hydroxylated monoclinic HfO2(-111), with 2.3 terminal OH, 2.3 bridging OH and 2.3 H2O per nm², Cl atom (in Cl3Si; bonded to Si) of reacted SiCl4 (split into Cl3Si (on Hf and O) and Cl (with no bond to the surface)), coverage 0.76 per nm² / r²SCAN ΔSCF on r²SCAN+rVV10 geometries (remark: its lab check passed, but had no case like this; other products may be lower) / binding energy Eb of the chlorine 2p3/2 level with respect to the vacuum level of the surface without adsorbates (calibrated to one measured line) 203.13 eV